DFT results

| Formula | Space group | Functional | Computed VBM–CBM gap [eV] |
|---|---|---|---|
| Al6WO12 | R-3 | HSE06 | 4.61 |